Computed values

| Crystal | Space group | System | Method | Surface energy [J/m²] |
|---|---|---|---|---|
| W4GaS8 | No. 216 | (001) facet, 14.7 Å thick | DFT-PBE | 0.4 |
| YAlN2 | No. 156 | (11-20) facet, 6.9 Å thick | DFT-PBEsol | 1.0 |